In₂NbSbO₈ (space group No. 8) by PBEsol => compression modulus 153 GPa
Pt (space group Fm-3m) by PBE => compression modulus 253 GPa [experiment: bulk modulus 280 GPa (polycrystal, annealed, commercial purity)]
Zn₄SSe₂Te (space group No. 156) by Stillinger-Weber (force field) => compression modulus 85 GPa
Fe₂PtPdNi₈ (space group No. 10) by EAM (force field) => compression modulus 174 GPa
zinc-blende InSb (space group F-43m) by PBE => compression modulus 37 GPa [experiment: bulk modulus 47 GPa (zincblende)]
In₃PAs₂ (space group No. 119) by PBE => compression modulus 52 GPa
zinc-blende AlAs by PBEsol => compression modulus 72 GPa [experiment: bulk modulus 77 GPa (zincblende)]
B2 ScCd (space group No. 221) by PBEsol => compression modulus 78 GPa
Ga₇BN₈ (space group No. 6) by PBEsol => compression modulus 204 GPa
cubic perovskite PbSnO3 (space group Pm-3m) by PW91 => compression modulus 138 GPa
NiAg2Zn (space group P4/mmm) by PBEsol => compression modulus 141 GPa
gamma-TiAl by PBEsol => compression modulus 121 GPa [experiment: TiAl (γ, P4/mmm): bulk modulus 111 GPa]